DFT results

According to revTPSS, the (110) face of lithium metasilicate (Li₂SiO₃) [#36] (4.7 Å film) has an E_vac − E_CBM of 1.44 eV.
According to HSE06+D3, an isolated sheet of silicon diselenide (SiSe₂) [#115] (1 layer) has an E_vac − E_CBM of 3.38 eV.
At the r2SCAN level, a neutral vacant Co site (next to 12 Co) in Ir-Co compound IrCo₇ [#225] (32-atom cell) (remark: doubtful) shows a total magnetization of the cell of 54.95 μB.
At the r2SCAN level, a substitutional Br impurity at the Te site (site 2 of 5) in Cd₂Pb₅Se₂Te₅ [#8] (1 in 15) shows a theoretical maximum gap around the Fermi energy of 0.544 eV and a theoretical occupied-unoccupied gap of 0.000 eV.
According to BLYP, the Nb-W-Mo compound Nb₂W₄Mo₃ [#164] has a near-Fermi-level density of states (DOS, window half-width ≈ 0.2 eV) of 0.531 states/eV per atom.
According to MACE-MPA-0 (machine-learned potential), a substitutional Te impurity at the As site in BaGe₂As₂ [#105] (1 in 16) has a substitutional energy of -0.27 eV.
According to r²SCAN+D3(BJ), a substitutional Zr impurity at the Hf site in magnesium vanadium hafnium oxide (MgV₂HfO₆) [#146] (1 in 4) (remark: doubtful: it includes the strain energy of another functional's geometry) has a substitutional energy of 0.19 eV.
At the r2SCAN level, Al₂InNAs₂ [#8] shows a near-Fermi-level density of states (DOS, window half-width ≈ 0.2 eV) of 0.038 states/eV per atom.
At the r2SCAN level, a substitutional Co impurity at the Mg site in monoclinic magnesium tungstate (1 in 8) shows a substitutional energy of 4.01 eV.
At the HSE06 level, Al substituting for Mg in MgRhCo2C [Pmmm] (1 in 6) shows a near-Fermi-level density of states (DOS, window half-width ≈ 0.4 eV) of 0.278 states/eV per atom, a degree of spin polarisation around EF of -1.66 %, a total magnetization of the cell of 18.07 μB and a maximum spin magnetic moment on a single atom of 1.848 μB.
At the HSE06 level, Cu substituting for S in SO3 [P21/c] (1 in 8) shows a theoretical maximum gap around the Fermi energy of 3.796 eV, a theoretical occupied-unoccupied gap of 1.208 eV, a total magnetization of the cell of 3 μB and a maximum spin magnetic moment on a single atom of 1.333 μB.
At the optB86b-vdW level, SnSeTe(100) surface [#12] (17.5 Å film) (remark: doubtful: it includes the strain energy of another functional's geometry) shows a surface energy of 0.23 J/m².